DFT results

According to r²SCAN, RuMo<sub>4</sub>Ti [C2/m] has a density of states N(E) averaged over approximately E<sub>F</sub> ± 0.2 eV of 0.729 states/eV per atom.
According to SCAN, SnMg<sub>7</sub> [Fm-3m] (+3% biaxial strain in the (001) plane) has a density of states N(E) averaged over approximately E<sub>F</sub> ± 0.2 eV of 0.396 states/eV per atom.
According to GGA-PBEsol, Sc2Cu6Ge [C2/m] has a density of states N(E) averaged over approximately E<sub>F</sub> ± 0.2 eV of 0.534 states/eV per atom.
According to GGA-PBEsol, SnGa<sub>3</sub>Zn<sub>4</sub>Sr<sub>2</sub> [P-4m2] (-1.2% biaxial strain in the (110) plane) has a density of states N(E) averaged over approximately E<sub>F</sub> ± 0.2 eV of 0.350 states/eV per atom, an energy difference ΔE with respect to the unstrained lattice of 1.916 meV atom⁻¹ and a ⟨σ<sub>∥</sub>⟩ (tension positive) of -1.278 GPa.
At the r²SCAN level, AlGa<sub>3</sub>AsSb<sub>3</sub> [R3m] shows a density of states N(E) averaged over approximately E<sub>F</sub> ± 0.2 eV of 0.026 states/eV per atom.
At the mBEEF level, CaAg2 [Imma] (-2% biaxial strain in the (001) plane) (remark: doubtful: the k-mesh, or the interpolation on it, may be too coarse) shows a density of states N(E) averaged over approximately E<sub>F</sub> ± 0.2 eV of 0.355 states/eV per atom.
At the GGA-PBEsol level, CuRu<sub>2</sub>Hf [P4/mmm] shows a density of states N(E) averaged over approximately E<sub>F</sub> ± 0.2 eV of 1.130 states/eV per atom and an average v<sub>F</sub> of 3.355 10⁵ m/s.
According to HSE, Sc4ZrAg [P4/mmm] (+0.8% biaxial strain in the (001) plane) has a density of states N(E) averaged over approximately E<sub>F</sub> ± 0.2 eV of 0.829 states/eV per atom, an energy difference ΔE with respect to the unstrained lattice of 1.124 meV atom⁻¹ and a ⟨σ<sub>∥</sub>⟩ (tension positive) of 0.887 GPa.
According to r²SCAN, V<sub>2</sub>WO<sub>6</sub> [C2] (no spin) has a density of states N(E) averaged over approximately E<sub>F</sub> ± 0.2 eV of 0.589 states/eV per atom.
According to GGA-PBEsol, V<sub>2</sub>MoC [Cmcm] has a density of states N(E) averaged over approximately E<sub>F</sub> ± 0.2 eV of 0.512 states/eV per atom.
According to HSE, IrFeV<sub>4</sub>Ta<sub>2</sub> [Pm] has a density of states N(E) averaged over approximately E<sub>F</sub> ± 0.2 eV of 0.420 states/eV per atom.
According to optB88-vdW+SOC, Ga<sub>2</sub>MgCoSr [P4/mmm] has a density of states N(E) averaged over approximately E<sub>F</sub> ± 0.2 eV of 0.755 states/eV per atom.
At the LAK level, Cu<sub>6</sub>CaGe<sub>2</sub> [P4/mmm] shows a density of states N(E) averaged over approximately E<sub>F</sub> ± 0.2 eV of 0.267 states/eV per atom.
At the r2SCAN+rVV10 level, IrPtNi3Al5 [P4mm] shows a density of states N(E) averaged over approximately E<sub>F</sub> ± 0.2 eV of 0.327 states/eV per atom.
According to GGA-PBEsol, La2RhPt3Si4 [P-4m2] (remark: doubtful) has a density of states N(E) averaged over approximately E<sub>F</sub> ± 0.2 eV of 0.569 states/eV per atom.
At the GGA-PBEsol level, CuAuSn [I4/mmm] (+1% biaxial strain in the (001) plane) shows a density of states N(E) averaged over approximately E<sub>F</sub> ± 0.2 eV of 0.296 states/eV per atom, an energy difference ΔE with respect to the unstrained lattice of 1.222 meV atom⁻¹ and a ⟨σ<sub>∥</sub>⟩ (tension positive) of 0.979 GPa.
At the LDA+U level, ReO3-type TiF<sub>3</sub> shows a density of states N(E) averaged over approximately E<sub>F</sub> ± 0.2 eV of 0.585 states/eV per atom, an average v<sub>F</sub> of 2.572 10⁵ m/s, a spin polarisation in the vicinity of the Fermi level of 81.76 % and a maximum spin magnetic moment on a single atom of 0.807 μB.
At the HLE17 level, Cr<sub>2</sub>Ta<sub>3</sub> [I4/mmm] (on the lattice of V3Cr2) shows a density of states N(E) averaged over approximately E<sub>F</sub> ± 0.2 eV of 0.689 states/eV per atom.
At the r²SCAN level, Pd<sub>8</sub>Fe [I4/mmm] (on the lattice of FeAu8) shows a density of states N(E) averaged over approximately E<sub>F</sub> ± 0.2 eV of 0.907 states/eV per atom, a spin polarisation in the vicinity of the Fermi level of -54.42 % and a maximum spin magnetic moment on a single atom of 3.579 μB.
According to LDA, GeSnS2Te2 [P-3m1] (on the lattice of HfSnS2Te2) has a density of states N(E) averaged over approximately E<sub>F</sub> ± 0.2 eV of 0.395 states/eV per atom.
At the PBEsol+SOC level, L10 IrTi shows a density of states N(E) averaged over approximately E<sub>F</sub> ± 0.2 eV of 0.986 states/eV per atom.
According to GGA-PBEsol, PbFe<sub>2</sub>Mn<sub>4</sub>Si [P-4m2] (remark: doubtful) has a density of states N(E) averaged over approximately E<sub>F</sub> ± 0.2 eV of 0.639 states/eV per atom, a spin polarisation in the vicinity of the Fermi level of 69.72 % and a maximum spin magnetic moment on a single atom of 2.940 μB.
At the LDA level, Rh<sub>8</sub>V [I4/mmm] (at 9 GPa) shows a density of states N(E) averaged over approximately E<sub>F</sub> ± 0.2 eV of 1.058 states/eV per atom.
According to MS2, MoB<sub>3</sub> [R-3m] has a density of states N(E) averaged over approximately E<sub>F</sub> ± 0.2 eV of 0.254 states/eV per atom.
At the TPSS level, L12 InNi<sub>3</sub> shows a density of states N(E) averaged over approximately E<sub>F</sub> ± 0.2 eV of 0.873 states/eV per atom, an average v<sub>F</sub> of 2.585 10⁵ m/s, a spin polarisation in the vicinity of the Fermi level of -58.85 % and a maximum spin magnetic moment on a single atom of 0.280 μB.
According to BEEF-vdW, PdNiCo<sub>2</sub> [P2<sub>1</sub>/m] has a density of states N(E) averaged over approximately E<sub>F</sub> ± 0.2 eV of 1.119 states/eV per atom, a spin polarisation in the vicinity of the Fermi level of -76.30 % and a maximum spin magnetic moment on a single atom of 1.761 μB.
At the BEEF-vdW level, W<sub>8</sub>V [I4/mmm] shows a density of states N(E) averaged over approximately E<sub>F</sub> ± 0.2 eV of 0.408 states/eV per atom.
At the GGA-PBEsol level, Pd<sub>2</sub>BaSb<sub>2</sub> [I4/mmm] (+1.2% uniaxial strain along [100]) shows a density of states N(E) averaged over approximately E<sub>F</sub> ± 0.2 eV of 0.410 states/eV per atom, an energy difference ΔE with respect to the unstrained lattice of 1.080 meV atom⁻¹ and a uniaxial stress σ (positive in tension) of 1.191 GPa.
According to PBEsol+SOC, a sheet of PuI3 (remark: doubtful) has a density of states N(E) averaged over approximately E<sub>F</sub> ± 0.2 eV of 1.964 states/eV per atom.
At the LDA level, CuTlTe2 [I-42d] shows a density of states N(E) averaged over approximately E<sub>F</sub> ± 0.2 eV of 0.104 states/eV per atom.
At the LDA level, Cu<sub>2</sub>CaAsSb [P3m1] shows a density of states N(E) averaged over approximately E<sub>F</sub> ± 0.2 eV of 0.439 states/eV per atom.
At the HSE level, Rh<sub>8</sub>Ge [I4/mmm] shows a density of states N(E) averaged over approximately E<sub>F</sub> ± 0.2 eV of 0.978 states/eV per atom.